Simulation summary

Compound  Symmetry  Method  Remark  Formation energy [eV/atom]  expt.
Ta7Pt  I4/mmm  MS1  -  -0.22  -
Sn3Ge3Si2  P3m1  optB88-vdW  -  0.10  -
V4NbB4  I4/m  DFT (PBEsol)  -  -0.36  -
Ce3CoSn  Pm-3m  r2SCAN meta-GGA  doubtful  -0.37  -
Ta3NbV4Al4  Pmm2  r2SCAN+SOC  -  -0.25  -
CoAl  P4/mmm  DFT (PBEsol)  -  -0.62  CoAl (CsCl type, Pm-3m): formation enthalpy = -26.4 kcal/mol, or -0.572 eV/atom
SrCaSb2O4Cl2  Amm2  optB86b-vdW  -  -2.32  -
SrSnO3  R-3  optB88-vdW  -  -2.48  -
Ag2HgPbS2Se2  Fmm2  optB88-vdW  doubtful: it includes the strain energy of another functional's geometry  -0.14  -
Ca4MgS5  Immm  revTPSS  doubtful: it includes the strain energy of another functional's geometry  -2.11  -
YPdAuAg  I-4m2  rev-vdW-DF2  doubtful: it includes the strain energy of another functional's geometry  -0.64  -
Zr3NbTi4Ge4  Amm2  PET-OMat-S (machine-learned potential)  -  -0.69  -